Calculated properties

orthorhombic CaPtGe (210) surface (space group Pnma, orthorhombic); r2SCAN; surface energy per unit area: 1.02 J m⁻²
tetragonal KBeP (001) surface (space group P4/nmm, tetragonal); r2SCAN+rVV10; E_vac − EF: 1.65 eV
tetragonal Co4Zn5Ge3 (space group P4mm, tetragonal); PBEsol; crystal density: 8.02 g/cm3; DOS at EF: 0.39 per eV per atom
trigonal KCu5Te3 (space group P3m1, trigonal); r2SCAN+rVV10; net spin moment: 0.00 μB/atom
tetragonal CsPt2P2 (103) surface (space group I4/mmm, tetragonal); PBE; surface energy per unit area: 0.10 J m⁻²
Pt3Ga2Al4 (space group I4/mmm); r2SCAN; crystal density: 8.93 g/cm3; signed distance to the hull of all other phases (positive above): 12 meV atom⁻¹; cohesive energy Ec: 4.98 eV atom⁻¹; DOS at EF: 0.37 per eV per atom
tetragonal CdZnSnF6 (space group P-421m, tetragonal); r2SCAN; net spin moment: 0.00 μB/atom
triclinic Li6Al2TiO8 (space group P-1, triclinic); r2SCAN; formation enthalpy: -2.73 eV atom⁻¹